{"formula": "MgZn3O4", "sg": "Cmcm", "case": "neutral O vacancy (site 1 of 2), 32-atom cell", "xc": "r2SCAN", "mean outward NN displacement Δr around the defect [Å]": -0.153, "maximum host-atom displacement Δr_max [Å]": 0.257}
{"formula": "tetragonal YPd6Al", "sg": "P4/mmm, no. 123", "case": "neutral Y vacancy (V_Y), 32-atom cell", "xc": "r2SCAN", "mean outward NN displacement Δr around the defect [Å]": -0.054, "maximum host-atom displacement Δr_max [Å]": 0.113}
{"formula": "rhombohedral CsTlBr2", "sg": "R-3m, no. 166", "case": "neutral Cs-on-Tl antisite (Cs_Tl), 28-atom cell", "xc": "r2SCAN", "mean outward NN displacement Δr around the defect [Å]": 0.164, "maximum host-atom displacement Δr_max [Å]": 0.178}
{"formula": "tetragonal Hf4CuZn3", "sg": "P4/mmm, no. 123", "case": "neutral Cu-on-Hf antisite (Cu_Hf) (14-fold site), 32-atom cell", "xc": "r2SCAN", "mean outward NN displacement Δr around the defect [Å]": -0.106, "maximum host-atom displacement Δr_max [Å]": 0.237}
{"formula": "Ru2CoNi", "sg": "P-6m2", "case": "neutral Ni-on-Ru antisite, 36-atom cell", "xc": "r2SCAN", "mean outward NN displacement Δr around the defect [Å]": -0.012, "maximum host-atom displacement Δr_max [Å]": 0.023}
{"formula": "Sn4PtS10", "sg": "P-3m1", "case": "neutral S vacancy (site 2 of 5), 45-atom cell", "xc": "r²SCAN+D3(BJ)", "mean outward NN displacement Δr around the defect [Å]": 0.044, "maximum host-atom displacement Δr_max [Å]": 0.669}
{"formula": "rhombohedral YLuO3", "sg": "R3c, no. 161", "case": "neutral Lu vacancy (V_Lu), 30-atom cell", "xc": "HSE06", "mean outward NN displacement Δr around the defect [Å]": 0.285, "maximum host-atom displacement Δr_max [Å]": 0.418}
{"formula": "MnRh4NiGa2", "sg": "P4/mmm", "case": "neutral Ga vacancy (site 1 of 2), 32-atom cell", "xc": "PBEsol", "mean outward NN displacement Δr around the defect [Å]": -0.067, "maximum host-atom displacement Δr_max [Å]": 0.067}